We ran DFT-PBE on VOF (P-6m2, #187) and found that its magnetic moment is 0.00 μB/atom. When WTaO5I (Cm, #8) is calculated with DFT (r2SCAN), the magnetic moment is 0.00 μB/atom. We ran r2SCAN+rVV10 on TaBr2F2 (P2_1/c, #14) and found that its magnetic moment is 0.00 μB/atom. We ran DFT (r2SCAN) on In2RbCsF6 (I-4, #82) and found that its magnetic moment is 0.00 μB/atom. We ran r2SCAN+U on ThCoI5Br (P1, #1) (remark: the magnetic order is undecided) and found that its magnetic moment is 0.00 μB/atom. We ran DFT (r2SCAN) on AlP (P4_2/mnm, #136) and found that its magnetic moment is 0.00 μB/atom. When Mo4KO12 (Cmm2, #35) is calculated with r2SCAN+rVV10, the magnetic moment is 0.00 μB/atom. When PdMgCsF5 (Imma, #74) is calculated with r2SCAN+rVV10, the magnetic moment is 0.00 μB/atom. When Li2FeSiO4 (Pmn21) is calculated with DFT-PBE, the magnetic moment is 0.00 μB/atom. When rock-salt TiC is calculated with r2SCAN+rVV10, the magnetic moment is 0.00 μB/atom. When VSb2O5 (C2/c) is calculated with DFT-PBE, the magnetic moment is 0.00 μB/atom. We ran r2SCAN+U+rVV10 on CrFeBr4 (P2_1/c, #14) and found that its magnetic moment is 0.00 μB/atom. When Ta2CTe2 (P-3m1) is calculated with DFT-PBE, the magnetic moment is 0.00 μB/atom. We ran DFT (r2SCAN) on Be2NaF5 (Cc, #9) and found that its magnetic moment is 0.00 μB/atom. We ran HSEsol on SrRu2As2 (I4/mmm) and found that its magnetic moment is 0.00 μB/atom. We ran r2SCAN+rVV10 on VTi2NaO6 (P2_1/m, #11) and found that its magnetic moment is 0.00 μB/atom. When Co8Ta3Si3 (Fm-3m, #225) is calculated with DFT (r2SCAN), the magnetic moment is 0.00 μB/atom. When CuGe4P3 (Amm2, #38) is calculated with DFT-PBE, the magnetic moment is 0.00 μB/atom. We ran DFT (r2SCAN) on RbCl2 (I4/mmm, #139) and found that its magnetic moment is 0.00 μB/atom. We ran DFT-PBE on WLi2O4(IV) and found that its magnetic moment is 0.00 μB/atom. We ran r2SCAN+U on alpha-CrCdO4 and found that its magnetic moment is 0.00 μB/atom. When TaRb2SbO6 (Fm-3m, #225) is calculated with DFT (r2SCAN), the magnetic moment is 0.00 μB/atom. We ran DFT (r2SCAN) on PtYGe (Pnma, #62) and found that its magnetic moment is 0.00 μB/atom. We ran r2SCAN+U on CoK2Cl4 (P2_1/m, #11) (remark: the magnetic order is undecided) and found that its magnetic moment is 0.00 μB/atom. We ran DFT (r2SCAN) on InCu2Ca2 (Immm, #71) and found that its magnetic moment is 0.00 μB/atom. When Rb2(N3)I (P4/mbm) is calculated with r2SCAN+rVV10, the magnetic moment is 0.00 μB/atom. We ran DFT-PBE on Nb3Na2B10 (P6/mmm, #191) and found that its magnetic moment is 0.00 μB/atom. We ran DFT (r2SCAN) on Mo2WC3 (P-62m, #189) and found that its magnetic moment is 0.00 μB/atom. We ran DFT (r2SCAN) on Cu5Zr2 (R-3m, #166) and found that its magnetic moment is 0.00 μB/atom. We ran r2SCAN+rVV10 on RbHgAs (P63/mmc) and found that its magnetic moment is 0.00 μB/atom. When CuNd2O4 (Cmce, #64) is calculated with DFT (r2SCAN) (remark: 4f moments left out), the magnetic moment is 0.00 μB/atom. When IrMgLi2 (F-43m, #216) is calculated with DFT-PBE, the magnetic moment is 0.00 μB/atom.